First-principles data

According to r²SCAN, β-K2SO4-type thallium selenate has a mean force-constant self-term for Tl of 30 N/m, a mean force-constant self-term for Se of 888 N/m and a mean force-constant self-term for O of 225 N/m.

According to r²SCAN, YMgCrS4 in Imma has a mean force-constant self-term for Y of 161 N/m, a mean force-constant self-term for Mg of 95 N/m, a mean force-constant self-term for Cr of 149 N/m and a mean force-constant self-term for S of 125 N/m.

According to r²SCAN, S1 Se4 Zn5 in P3m1 has a mean force-constant self-term for Zn of 102 N/m, a mean force-constant self-term for Se of 142 N/m and a mean force-constant self-term for S of 130 N/m.

According to r²SCAN, S5 Sr2 Zn1 Zr1 in Cmc2_1 has a mean force-constant self-term for Sr of 75 N/m, a mean force-constant self-term for Zn of 108 N/m, a mean force-constant self-term for Zr of 151 N/m and a mean force-constant self-term for S of 111 N/m.

According to r²SCAN, rhodium(III) oxide(II) has a mean force-constant self-term for Rh of 450 N/m and a mean force-constant self-term for O of 271 N/m.

According to r²SCAN, CuMgZn2Se4 in I-42m has a mean force-constant self-term for Cu of 85 N/m, a mean force-constant self-term for Mg of 92 N/m, a mean force-constant self-term for Zn of 91 N/m and a mean force-constant self-term for Se of 122 N/m.

According to r²SCAN, Mg2 O1 S1 in Pmmn has a mean force-constant self-term for Mg of 138 N/m, a mean force-constant self-term for O of 206 N/m and a mean force-constant self-term for S of 107 N/m.

At the r²SCAN+rVV10 level, K4 Se2 Sn1 Te2 in Pnma shows a mean force-constant self-term for K of 26 N/m, a mean force-constant self-term for Sn of 189 N/m, a mean force-constant self-term for Te of 62 N/m and a mean force-constant self-term for Se of 84 N/m.

According to r²SCAN+U, Ba2 Fe1 O6 Ru1 in Fm-3m has a mean force-constant self-term for Ba of 127 N/m, a mean force-constant self-term for Fe of 165 N/m, a mean force-constant self-term for Ru of 486 N/m and a mean force-constant self-term for O of 153 N/m.

According to r²SCAN+rVV10, ice XI (water) has a mean force-constant self-term for H of 245 N/m and a mean force-constant self-term for O of 530 N/m.

According to r²SCAN+rVV10, Au1 Bi2 K2 Rb3 in R-3m has a mean force-constant self-term for Rb of 19 N/m, a mean force-constant self-term for K of 27 N/m, a mean force-constant self-term for Au of 69 N/m and a mean force-constant self-term for Bi of 61 N/m.

At the r²SCAN level, Na3 O4 Ru1 in C2/m shows a mean force-constant self-term for Na of 74 N/m, a mean force-constant self-term for Ru of 561 N/m and a mean force-constant self-term for O of 189 N/m.

At the r²SCAN+rVV10 level, K3CeY2Se6 in C2/m shows a mean force-constant self-term for K of 37 N/m, a mean force-constant self-term for Ce of 125 N/m, a mean force-constant self-term for Y of 115 N/m and a mean force-constant self-term for Se of 84 N/m.